Ge(100)-(2×1), with one H on each dimer atom, reaction Ge-H* + MgCp2 → Ge-Mg(C5H5)* + CpH (ligand exchange on a hydrogen-ended surface), 1.28 nm² cell; HSE06-D3(BJ)//r2SCAN+rVV10 (remark: not checked against measurements); E$_{ads}$ of the unreacted molecule (negative = bound) -0.61 eV; E(separated products) − E(separated reactants) 0.20 eV; ΔE$_{rxn}$ from the separated reactants to the adsorbed products, prior to desorption -0.34 eV; E$_{des}$ of the gaseous product 0.54 eV
a-In–Ga–Zn–O with cation ratio In:Ga:Zn = 1:3:6, O atom (bonded to 1 Ga and 3 Zn; 3.42 Å from the defect) at an O vacancy (charge +2; the missing O was bonded to 1 Ga and 2 Zn; nearest metals Zn at 2.3 Å, Zn at 2.4 Å, Ga at 2.5 Å, Zn at 2.9 Å and Ga at 3.0 Å); LAK on r2SCAN geometries (remark: such values missed their lab check; a learned potential made the glass; the sign means little, as η is near 1); ¹⁷O quadrupolar coupling constant C_Q -2.85 MHz
α-cristobalite SiO2(101) with 4.9 single silanols per nm², band of the O-H stretch of weakly hydrogen-bonded OH bonded to Si (the higher in wavenumber of 2 such; one mode per cell) at the reacting site before the step O-SiMe3* + AlMe2(OiPr) → O-AlMe(OiPr)* + SiMe4 (earlier: SiMe3(NMe2) binds at O-H and loses NMe2 as HNMe2), 1.6 nm² cell; rev-vdW-DF2; average bond length for the stretching mode 0.976 Å
O vacancy near the interface of a SiO$_{2}$ layer on the polar faces of Al$_{0.25}$Ga$_{0.75}$N, 1.0 Å into the amorphous SiO2 from interface 1, the metal face, (0001), of Al0.25Ga0.75N against SiO2; TASK (remark: one site in one model; a metastable level in HSE06; the same calculation in HSE06 missed its lab check); Fermi level position above the Al$_{0.25}$Ga$_{0.75}$N VBM where the stable charge state changes between +1 and 0 1.54 eV
wurtzite GaN (P63mc), Mn on Ga's site next to interstitial F, charge 0, spin 3/2, about Cs symmetry, nucleus: Ga with 4 N at 1.94 to 1.98 Å, 3.22 Å from the atom with the most spin; r2SCAN on HSE06 geometries; C$_{Q}$(⁶⁹Ga) 8.60 MHz; spin-up minus spin-down electron count in the atom's Voronoi cell 0.011 electrons
the gas-phase ligand exchange MoO2I2 + BCl3 → MoO2ClI + BCl2I; ωB97M-V//ωB97X-D3(BJ) (remark: not checked against measurements; a lower saddle may exist); 298 K enthalpy of the transition structure for elementary step 2 of 2 on the singlet PES relative to infinitely separated reactants 59.8 kJ/mol
hydroxylated monoclinic HfO2(001), with 7.6 bridging OH per nm², after adding 7.6 HF per nm², one impact of a neutral 50 eV Ar atom, incident along the normal, aimed at a point 0.1 Å from the highest Hf atom, on a line that passes 0.70 Å from F at the top and 1.99 Å from H at the top, slab at 0 K; r2SCAN+rVV10 on r2SCAN geometries (remark: not checked against measurements; a longer run might end differently; an atom too slow to escape was removed all the same; one trajectory, not a mean); residual energy change ΔE (relaxed slab and departed species at rest minus unperturbed slab and free projectile) 5.27 eV
Al vacancy in the interfacial region of pseudomorphic Al$_{0.25}$Ga$_{0.75}$N on GaN(0001), 1.0 Å into the Al0.25Ga0.75N from interface 2, the N face, (000-1), of GaN against Al0.25Ga0.75N, at a site bonded to 4 N; HISS (remark: one site in one model; a metastable level in HSE06; the defect moves or rebonds away from this site; the same calculation in HSE06 missed its lab check); Fermi level position above the GaN VBM where the stable charge state changes between +3 and +2 1.56 eV
bare RuAl(110), surface Ru atom (bonded to 6 Al and 4 Ru, and to 2 C of the adsorbate; 0.2 Å above the adsorbate-free surface's top heavy atom) beside intact adsorbed CoCp2, coverage 1.00 per nm²; r2SCAN on r2SCAN+rVV10 geometries (remark: partly dissociated, with a bond stretched by over 18%; may be in another magnetic state; at best metastable, as a reacted form is lower); net Bader charge of the ruthenium atom in the ground state -1.39 e; Bader charge on core-ionised Ru, counting the hole's positive charge -1.31 e
elementary step Al(CH$_{3}$)$_{3}$* → Al(CH$_{3}$)$_{2}$* + CH$_{3}$* on the Al-terminated D0₂₃-ZrAl$_{3}$(110) slab; harmonic transition-state theory on r2SCAN+rVV10//rev-vdW-DF2 (remark: the same calculation in rev-vdW-DF2 missed its lab check on barriers; it probably has a faster way to split; further bonds break past the saddle); log10(k$_{1}$/s⁻¹), forward step, T = 200 °C 12.3; log10(k$_{1}$/s⁻¹), forward step, T = 300 °C 12.4; log10(k$_{1}$/s⁻¹), forward step, T = 400 °C 12.5; log10 of the reverse rate coefficient in s⁻¹ per surface site at 300 °C, for unit coverages of the reacting species 12.3; log10 of the reaction probability per gas-surface collision at 300 °C 0.0
aluminum nitride, complex formed by Be replacing Al and Ti replacing Al, charge -1, spin 1/2, about Cs symmetry, nucleus: Ti with 5 N at 1.91 to 2.74 Å, part of the defect and with the most spin; PBEsol on HSE06 geometries (remark: transition-metal guests' couplings missed their lab check; the orbital term is left out, and may be large); A$_{dip}$(⁴⁷Ti) (A∥ = A$_{iso}$ + 2A_dip) 13.6 MHz
Ta substituting for Co at the coincidence interface of Si-terminated CoSi2(111) with β-Si3N4(0001), most stable site, one solute atom per 0.49 nm², matched at 4:1 surface cells, rotated by 0°, Si3N4 strained by -1.2% and -1.2%; r2SCAN (remark: an idealized interface, with no sites tried inside the Si3N4); shortest Ta-Si distance from the solute 2.37 Å; shortest Ta-Co distance from the solute 3.24 Å; Ta solute charge from Bader analysis 0.79 e; tantalum solute atomic volume from Voronoi analysis 16.2 Å3
ScAl (Pm$\bar{3}$m, No. 221), self-supporting film (orientation (111), thickness 0.49 nm), 5 atomic layers, both faces Al-terminated, 300 K, current along [1-21]; PBEsol on rescaled r2SCAN geometries (remark: not checked against measurements; partly reconstructed from the ideal cut; functionals differ widely on its moments); width-normalized ballistic conductance 3.48 G₀/nm; ballistic conductance normalised to cross-sectional area 0.558 ×10¹⁵ S/m²; specific ballistic conductance (G/A) divided by its bulk value 1.48; σ/σ$_{bulk}$ (same constant τ) 0.982
dication [Ce(SO$_{4}$)(H$_{2}$O)$_{7}$]²⁺ in water, tricapped trigonal prismatic, singlet, ligand bound by 2 sulfuryl O; ligand, in any protonation state: sulfate; B3LYP-D4/C-PCM with no outer waters; highest vibrational wavenumber in the harmonic approximation 3826 cm^-1
Si$_{3}$H$_{8}$(ad) → SiH$_{3}$SiH$_{2}$SiH$_{2}$(ad) + H(ad) on Ni/Si-terminated NiSi(111) precovered with CH$_{2}$CHCH$_{2}$ at 1.7 × 10¹⁴ cm⁻², 1.16 nm² cell; r2SCAN+rVV10//rev-vdW-DF2 (remark: the same calculation in rev-vdW-DF2 missed its lab check on clean surfaces' barriers; the saddle has no imaginary mode on a rigid slab; the saddle is mainly another motion than the bond's breaking; it binds differently on the clean surface); change in apparent activation energy relative to the clean surface, both measured from the gas phase 0.31 eV
ruthenium (P6$_{3}$/mmc, No. 194), periodically ordered alloy containing 1 P_Ru per 16 Ru lattice sites, neutral Ru15P cell of symmetry Pm, in tension along [0001], other stresses relaxed; PBEsol (remark: not checked against measurements; the cell distorts with no load, and only one orientation of that was followed; earlier instabilities weren't tested; the pure host has one before its peak); ideal tensile strength (ITS, first local maximum in true stress) 33.6 GPa; ε$_{eng}$ at peak tensile stress 11 %; relative change in ideal tensile strength (ITS) compared with the undoped material -29.6 %
MoN (Pnma), Be migration by the vacancy mechanism, on Mo's site, paired with a vacancy of Mo, axes b < c < a; PBEsol on r2SCAN geometries (remark: not checked against measurements; the perfect host can distort, which makes this less sure; a structure wasn't relaxed in its final electronic state); solute–vacancy binding energy (positive = attractive) 1.03 eV
InP(110) (clean surface), C atom (bonded to 3 H and Si; one of 3 alike) of intact adsorbed SiMe3Cl, coverage 0.68 per nm²; HSE06 ΔSCF on r2SCAN+rVV10 geometries (remark: its lab check passed, but had no case like this); C 1s core-level binding energy (CLBE, from the surface's pre-adsorption vacuum level, aligned to one measured peak) 289.89 eV
oxygen interstitial near the interface between orthorhombic HfO$_{2}$(100) and amorphous SiO$_{2}$, 4.8 Å into the amorphous SiO2 from interface 1, bonded to 2 Si at charge 0, bonded to 2 Si at charge -2; TASK (remark: one site in one model; shallow levels aren't counted; the defect moves or rebonds away from this site; its depth differs with its charge); stable charge state (E$_{F}$ at VBM of orthorhombic HfO$_{2}$) 0.00 e; stable charge state with the Fermi level at the CBM of orthorhombic HfO$_{2}$ -2 e
corundum (alumina), Nb replacing Al, charge -1, spin 3/2, about C3 symmetry, nucleus: Al with 6 O at 1.84 to 2.01 Å, 3.52 Å from the atom with the most spin, mean of 3 alike; PBEsol on HSE06 geometries (remark: the isotropic part lacks core polarization); isotropic ²⁷Al HFCC 8.89 MHz; b(²⁷Al) = (A$_{∥}$ − A$_{iso}$)/2 0.69 MHz
Ti (P63/mmc), dissolved Ni; optB86b-vdW on r2SCAN geometries (remark: the same calculation in r2SCAN missed its lab check); equilibrium activation energy for diffusion by the interstitial mechanism, relative to its most stable site 1.38 eV
beta-silicon nitride, complex formed by C replacing N and a N vacancy, on the N site with 3 Si neighbours at a mean 1.74 Å and the N site with 3 Si neighbours at a mean 1.74 Å, net spin 1 μB at charge -1 and 0 μB at charge -2, in a metastable form at charge -1; DD-r2SCAN (remark: the pair isn't bound at some charges); trap level E$_{t}$ − E$_{v}$ (2-/-) 4.24 eV; trap depth E$_{c}$ − E$_{t}$ (2-/-) 2.71 eV
a-In–Ga–Zn–O with cation ratio In:Ga:Zn = 10:1:1, O atom (bonded to 3 In; 1.51 Å from the defect) at interstitial H (charge +1; as a hydroxyl; nearest metals In at 2.6 Å, In at 2.6 Å, Zn at 2.7 Å, In at 2.8 Å and In at 3.3 Å); HSE06 on r2SCAN geometries (remark: such values missed their lab check; a learned potential made the glass); ¹⁷O quadrupolar coupling constant C_Q -3.58 MHz
gaseous InEt(hmds), name: (bis(trimethylsilyl)amido)(ethyl)indium; binary-encounter-Bethe (BEB) theory on G0W0 levels//ωB97X-D3(BJ) (remark: not checked against measurements); electron-impact total ionization cross section (TICS) at 50 eV 38.3 Å²; electron-impact total ionization cross section (TICS) at 70 eV 39.9 Å²; electron-impact total ionization cross section (TICS) at 100 eV 38.3 Å²; electron-impact total ionization cross section (TICS) at 200 eV 29.9 Å²; electron-impact total ionization cross section (TICS) at 500 eV 17.4 Å²; electron-impact total ionization cross section (TICS) at 1000 eV 10.5 Å²